formula, space group, theory, Debye temperature from elastic constants [K]
VAu₃, Pm-3m, optB88-vdW, 152.5